Simulation summary

We ran r²SCAN+rVV10 on rev-vdW-DF2 geometries on an ordered monolayer of the carboxylic acid C11H5F17O2 (R-COOH → RCOO* + ½ H2, R = 1H,1H,2H,2H-perfluorodecyl) on bare CoSi2(111), ending in a Si-Co-Si trilayer (2.73 molecules per nm², 1 per cell) (remark: not checked against measurements) and found that its reaction energy per molecule (from the uncoated surface and the gas, negative if favourable) is -1.84 eV and its work function of the uncoated surface is 5.34 eV.